{"formula": "Y2Pd4CuSb3", "sg": "P-4m2", "xc": "DFT-r2SCAN", "yttrium 4d density of states at the Fermi energy per eV per yttrium atom": 0.75, "palladium 4d density of states at the Fermi energy per eV per palladium atom": 0.26, "copper 3d density of states at the Fermi energy per eV per copper atom": 0.13, "antimony 5s density of states at the Fermi energy per eV per antimony atom": 0.030, "antimony 5p density of states at the Fermi energy per eV per antimony atom": 0.37}
{"formula": "HfNiIrGa", "sg": "F-43m", "xc": "DFT-r2SCAN", "rigidity modulus [GPa]": 48.2, "tensile modulus [GPa]": 134, "Poisson's ratio (μ)": 0.39, "ρ_calc [g/cm3]": 13.9, "bulk modulus (K) [GPa]": 201, "universal anisotropy index A^U": 3.3}